{"formula": "CuAgIn2Te4", "sg": "Pm", "case": "2 + 2 superlattice", "xc": "r²SCAN", "mean distance from Cu to its 4 nearest neighbours [Å]": 2.616, "mean distance from Ag to its 4 nearest neighbours [Å]": 2.768}